Calculated properties

When cubic Hf2CrMn in Fm-3m is calculated with GGA-PBEsol, the D(E) averaged from about 0.2 eV below to about 0.2 eV above EF is 1.139 states/eV per atom, the ⟨vF⟩ is 3.399 10⁵ m/s, the spin polarisation near the Fermi level is -68.64 %, the G_Hill is 63.43 GPa, the VRH Young's modulus is 167.2 GPa and the C11 is 259.1 GPa.
We ran r²SCAN on orthorhombic IrPt2CoAl4 in Cmmm and found that its D(E) averaged from about 0.2 eV below to about 0.2 eV above EF is 0.266 states/eV per atom.